Q: What does PET-MAD-S 1.6 (machine-learned potential) give for MoSi2-type Zr2Pd (space group I4/mmm) (+4.5% shear strain between [110] and [001])?
A: The total energy per atom referenced to zero strain is 7.148 meV per atom and the shear stress is 2.507 GPa.

Q: What does DFT-PBEsol give for Sn2Ge3C (space group Cm)?
A: The transverse elastic wave velocity in the polycrystal is 2.799 km s⁻¹ and the elastic-constant Debye temperature T_D is 330.4 K.

Task: estimate the DFT (LDA) result for LaPd₂Sn₂ intermetallic (space group C2/m, no. 12).
Answer: electronic density of states near the Fermi level (within about 0.2 eV) 0.558 states/eV per atom

Task: estimate the PET-OMat-S (machine-learned potential) result for Sc₂NbZn intermetallic (space group P4/mmm, no. 123) (remark: without LO-TO splitting).
Answer: highest Γ-point phonon frequency 221 cm-1